DFT results

Crystal; Case; Method; Remark; Result; experiment
a-SiO2 (4.1 OH/nm²); "H2 adsorbed on a full inhibitor layer of benzotriazole (bound by benzotriazole + OH* → C6H4N3* + H2O; 2.1 per nm²), 1.45 nm² cell"; transition-state theory on ωB97M-V//r2SCAN+rVV10; "r2SCAN+rVV10 missed its lab check on layers' densities and losses; one patch of a glass that a learned potential made; the slab has a lower form"; "log10 of the molecular desorption rate constant in s⁻¹ at 150 °C 12.1; log10 of the molecular desorption rate constant in s⁻¹ at 250 °C 12.1; log10 of the molecular desorption rate constant in s⁻¹ at 350 °C 12.1; log10 of the molecular desorption rate constant in s⁻¹ at 450 °C 12.1"; -
Si; Mo in an interstitial position (Mo_i); r2SCAN with HSE06 band edges; "a lower state may be missing; less sure for a partly filled d or f shell"; "transition level ε(0/+1) measured from the VBM 0.37 eV; transition level ε(0/+1) measured down from the CBM 0.77 eV"; Si (Fd-3m): defect level above the valence band = 0.28 eV (for Mo, donor, interstitial)